| crystal | system | method | remark | result |
|---|---|---|---|---|
| filled skutterudite LaOs4Sb12 | structure optimized with r2SCAN | LAK | - | ⟨vF⟩ 2.63 ×10⁵ m/s |
| the gas-phase dissociative electron attachment e⁻ + VBr → V⁻ + Br | - | PBE0-D3(BJ)//ωB97X-D3(BJ) | not checked against measurements; includes a large, rough spin-orbit shift | thermodynamic threshold energy at 0 K 3.30 eV |
| the reaction Al(CH3)2Cl2* → Al(CH3)2Cl* + Cl* on Al/Rh-terminated RhAl(110) | - | r2SCAN+rVV10//rev-vdW-DF2 | the same calculation in rev-vdW-DF2 missed its lab check; no saddle was found on the path | top of the proposed energy profile, referenced to the adsorbed reactant 0.00 eV |
| antimony-doped SiGe (F-43m) with a dopant concentration of 8.7×10²⁰ atoms/cm³ (3.7% of the silicon replaced) | periodically doped ordered alloy, neutral impurities, r2SCAN cell parameters from before doping, excluding SOC | LAK on r2SCAN geometries | not checked against measurements | number of conduction-band electrons per donor 1 |
| β-ZrF4(100) slab | ligand transfer F* + AlCl(CH3)2 → Cl* + AlF(CH3)2, which hands Cl to a top Zr atom (originally bonded to 6 F; already with 1 Cl in place of as many F), simulation cell with a 1.54 nm² cross-section parallel to the surface | r2SCAN+rVV10 | - | new Cl–Zr bond length in the product 2.40 Å |
| the aqueous reaction H2O2 + GeHF2(GeH3) → H2O + GeF2(OH)(GeH3) | undissociated molecules at 1 mol/L in pure water, no explicit solvent | r2SCAN-D4/SMD//B3LYP-D4 | checked against only a few measurements | ΔG of reaction (25 °C) -384.9 kJ/mol |
| amorphous gallium zinc oxide with an atomic Ga:Zn ratio of 5:1 | Ga atom (neighbours O at 1.82, 1.83, 1.88 and 2.03 Å; nearest metal Ga at 2.73 Å; 1.92 Å from the defect) at an O vacancy (charge +2; the missing O was bonded to 3 Ga and 1 Zn; nearest metals Ga at 1.9 Å, Zn at 2.4 Å, Ga at 2.4 Å, Ga at 2.5 Å and Ga at 3.2 Å) | LAK on r2SCAN geometries | such values missed their lab check; a learned potential made the glass | ⁷¹Ga QCC (C_Q) 40.8 MHz; EFG asymmetry parameter η 0.25 |
| Al–In pair (neutral atoms, isolated) | most stable electronic state found, E = 0 for the dissociated atoms | scalar-relativistic LDA | not checked against measurements | energy relative to the separated atoms at R = 1.1 Å 66.55 eV; energy relative to the separated atoms at R = 1.2 Å 43.39 eV; energy relative to the separated atoms at R = 1.3 Å 28.80 eV; energy relative to the separated atoms at R = 1.4 Å 19.26 eV; energy relative to the separated atoms at R = 1.5 Å 12.80 eV; energy relative to the separated atoms at R = 1.6 Å 8.293 eV |
| Mn(CO)5Br as a crystalline solid | molecular crystal in the Pnma structure, primitive cell containing 4 formula units | rev-vdW-DF2 | this method missed its lab check on differences between like compounds; this functional's sublimation energies depend on the pseudopotentials | magnitude of the static lattice energy (vibrations neglected) 78.6 kJ/mol; sublimation enthalpy ΔH_sub at 298 K 73.9 kJ/mol; energy cost of breaking up the lattice into free molecules without geometry relaxation 80.7 kJ/mol; single-molecule energy change on optimisation in vacuo from the solid-state geometry -2.1 kJ/mol |
| wurtzite ZnO with Mg on 16.7% of the cation sites | stress-free, one quasi-random Zn40Mg8O48 cell, lowest unconstrained path found for polarization reversal in 48 formula units | r2SCAN+rVV10 | - | cell volume per cation at the saddle point 23.91 Å3; c/a at the transition state 1.600; calculated electronic band gap (at the transition state) 1.6 eV |
| gas-phase reaction TaI5 → TaI4 + I | - | PBE0-D3(BJ) | not checked against measurements | molar enthalpy of reaction at 298 K 185.7 kJ/mol; entropy change of the reaction at 298 K and 1 bar 144 J/(mol K) |
| MeCHO adsorbed on Ru(0001), with a quarter layer of O in hcp hollows (2×2) | 0.99 intact molecules per nm² | rev-vdW-DF2 | not checked against measurements | Ead (negative values indicate attraction to the surface) -1.04 eV |